DFT results

EAM (force field) run on Co6 Fe1 Ni1 Pd1 (space group Cm, monoclinic) finished: bulk modulus = 166 GPa
MACE-MPA-0 (machine-learned potential) run on Co2 Mn1 Ti8 W1 (space group C2/m, monoclinic) finished: bulk modulus = 147 GPa
GGA-PBEsol run on Cu2 Ni7 (space group P-31m, trigonal) finished: bulk modulus = 216 GPa
PET-MAD-S 1.6 (machine-learned potential) run on Pt5Zn4Ga (space group P4/mmm) finished: bulk modulus = 177 GPa
GGA-PBEsol run on Al2 As1 In2 Sb3 (space group P1, triclinic) finished: bulk modulus = 51 GPa
PET-OMat-S+D3(BJ) (machine-learned potential) run on Br1 H1 I1 Y1 (space group P63mc, hexagonal) finished: bulk modulus = 31 GPa
GGA-PBEsol run on Ag3 Au2 Zn6 (space group C2/m, monoclinic) finished: bulk modulus = 106 GPa
PET-OMAD-S (machine-learned potential) run on N1 Ti4 (space group Pm-3m, cubic) finished: bulk modulus = 152 GPa